Calculations on AgCuAl2 (P3m1) with SevenNet-0 (machine-learned potential) yield a mean atomic volume of 15 Å³ per atom.

Calculations on Al$_{5}$RhW$_{2}$ (P4/mmm) with DFT (PBEsol) yield a mean atomic volume of 15 Å³ per atom.

With DFT (PBE), we obtain for TiNb$_{2}$C$_{3}$ (P$\bar{3}$m1) a mean atomic volume of 11 Å³ per atom.

Calculations on ScAlN2 (R-3m) with DFT (PBEsol) yield a mean atomic volume of 10 Å³ per atom.